Calculations on Tl-substituted R3m InGaZnO4 (Ga-site fraction 6.25%, dopant density 7.7×10²⁰ cm⁻³) (periodically doped crystal, Ga and Zn segregated by layer, neutral dopants, cell held at the pristine r2SCAN size and shape, no spin-orbit interaction) with r2SCAN (remark: not checked against measurements) yield a number of free charge carriers in the host bands per impurity atom of 0.00.
With r2SCAN+rVV10//rev-vdW-DF2, we obtain for solid C3H9B3Cl9N3Si3 (SMILES Cl[Si](Cl)(Cl)CB1NB(C[Si](Cl)(Cl)Cl)NB(C[Si](Cl)(Cl)Cl)N1) (molecular solid, R3c, 2 f.u. per primitive cell) (remark: the same calculation in rev-vdW-DF2 missed its lab check on differences between like compounds) an electronic sublimation energy (no vibrational corrections) of 154.8 kJ/mol and a sublimation enthalpy ΔH_sub at 298 K of 150.5 kJ/mol.
With r2SCAN with semicore states, we obtain for an O atom (bonded to 3 In and 1 Ga at 2.09 to 2.23 Å) in non-crystalline In–Ga–Zn oxide with [In]:[Ga]:[Zn] = 5:1:6 (quenched sample no. 6, free of defects) (remark: such values missed their lab check; a learned potential made the glass) a C_Q(¹⁷O) of -2.08 MHz.
Calculations on the La–Y complex (LaAl–YAl) in sapphire (Al2O3) (charge -1, spin 1/2, about C1 symmetry, nucleus: Y with 7 O at 2.08 to 3.04 Å, part of the defect and with the most spin) with DD-PBE0 on HSE06 geometries yield a spin density integrated over the atom's Voronoi cell of 0.305 electrons.
With DD-PBE0 on HSE06 geometries, we obtain for the Sr–Ti complex (SrHf–TiHf) in monoclinic HfO2 (space group P21/c) (charge -1, spin 1/2, about C1 symmetry, nucleus: Hf with 7 O at 1.98 to 2.31 Å, 2.2 Å from the atom with the most spin) (remark: this charge is never the stable one) a spin density integrated over the atom's Voronoi cell of -0.013 electrons.
Calculations on O interstitial defect in a low-density amorphous InGaZnO4 network (4.75 g cm⁻³) (at a site where it rests at charge 0 as a peroxide ion, with O bonded to Ga at 1.91 Å, In at 2.21 Å, and O bonded to Zn at 2.06 Å, In at 2.22 Å, Fermi level at the conduction band minimum, against ½O2) with r2SCAN (remark: a learned potential made the glass; not checked against measurements, and a related check on crystals missed; one site in one model; a lower form exists) yield a defect formation energy E^f[X^q] for q = 0 of 0.71 eV.
With PBEsol + SOC + Landauer transport, we obtain for the [1-210](30-34) symmetric tilt GB (tilt axis, then GB plane) in hcp Hf (remark: the same calculation in r2SCAN missed its lab check) a Sharvin-corrected specific resistance of 2.83 fΩ m², a mean reflection coefficient for electrons of 60.3 % and a conductance per area from the Landauer formula of 0.2127 ×10¹⁵ S/m².
With r2SCAN+rVV10, we obtain for CH4 adsorbed on bare TaC(100) (coverage 0.78 per nm², intact) (remark: this method missed its lab check) an adsorption energy E_ads (negative = exothermic) of -0.22 eV.
Calculations on V_O + N near the Al2SiO5/GaN(0001) interface (amorphous Al2SiO5 on GaN(0001) (Ga face), interface no. 1, 0.8 Å from the interface into the Al2SiO5) with TASK (remark: one site in one model; a metastable level in HSE06; the same calculation in HSE06 missed its lab check) yield a +2/+1 trap level above the GaN valence band edge of 1.09 eV.
Calculations on Ru(cymene)(tmm) adsorbed on Ru(0001) precovered with 1.9 tmm per nm² (1.59 nm² cell, cymene: p-cymene, tmm: trimethylenemethane) with RPBE//rev-vdW-DF2 (remark: the same calculation in rev-vdW-DF2 missed its lab check on clean surfaces) yield an E_ads (negative if bound) of 0.64 eV.
Calculations on the ligand transfer F* + AlCl(CH3)2 → Cl* + AlF(CH3)2, which hands Cl to a top Zr atom (originally bonded to 6 F) on amorphous ZrF4 (1.39 nm² cell) with HSE06-D3(BJ)//r2SCAN+rVV10 (remark: r2SCAN+rVV10 missed its lab check on barriers; a higher saddle may lie on the way; a lower path may exist; a more strongly bound state lies off this path; one site of one small amorphous model) yield an E_a,overall (largest rise from any state to a later one, incl. desorption) of 1.57 eV.
With PBEsol on rescaled r2SCAN geometries, we obtain for P trapped at a vacancy of Au in cubic AuAl2 (space group Fm-3m) (P neighboring 8 Al, incl. Au vacancy formation, μ_P from P2(g), μ_Au from pure Au) (remark: not checked against measurements) a solution energy E_sol excluding zero-point energy of -0.07 eV and an E_sol incl. r2SCAN ZPE of -0.06 eV.
Calculations on the reaction IrCl(CO)3* + H* → Ir(CO)3* + HCl* on Si-terminated IrSi(011) (axes b < a < c) precovered with 10.2 H per nm² (1.57 nm² cell) with r2SCAN+rVV10//rev-vdW-DF2 (remark: the same calculation in rev-vdW-DF2 missed its lab check on clean surfaces' barriers; the layer rearranges into a higher form than its reference, and a lower one may exist; only an estimate, as no saddle converged) yield an E_TS − E_IS, with the reactants adsorbed separately as the initial state of 1.61 eV and a change in transition-state energy from the clean surface, with both energies relative to the gas of 1.20 eV.
With DD-RSH-CAM, we obtain for Ar at an interstitial site (Ar_{i}) in cubic Zn4SeS3 (space group P-43m) (ordered phase of the alloy) (remark: the carriers may be the host's own; a lower state may be missing; a further charge may be stable; this method missed its lab check) a highest stable charge q of 2 e and a lowest stable defect charge state of 0.00 e.
Calculations on an N atom (in H8NSi3; bonded to 3 Si, and to Cu of the surface) of reacted trisilylamine (split into H8NSi3 (on Cu) and H (on Cu)) on pristine copper (100) substrate (surface concentration Γ = 0.99 nm⁻²) with RPBE ΔSCF on r2SCAN+rVV10 geometries (remark: its lab check passed, but had no case like this; other products may be lower) yield an E_B(N 1s) (E_F = 0, calibrated to one experimental line) of 397.87 eV.
With rev-vdW-DF2, we obtain for the reaction Ti(N(CH3)2)3Cp(g) + 2 SiH3Cl(g) → TiSi(s) + 3 CH3NCH2(g) + SiCl2(g) + 5/2 C2H4(g) + 2 H2(g) (remark: this method missed its lab check, putting depositions too far uphill) a ΔE_elec of reaction of 5.40 eV, a free energy change of the reaction at 200 °C, 1 bar of each gas of 1.09 eV, a free energy change of the reaction at 300 °C, 1 bar of each gas of 0.26 eV and a free energy change of the reaction at 400 °C, 1 bar of each gas of -0.57 eV.